Calculated properties

Within HSE06, P on Si's site with added H near the interface of nitrided SiO2 on the polar faces of 4H-SiC (0.7 Å into the 4H-SiC from interface 1, the Si face, (0001), of 4H-SiC against nitrided SiO2) (remark: one site in one model; this method missed its lab check) is found to have a defect level (+2/0) above EV of 4H-SiC of 1.04 eV.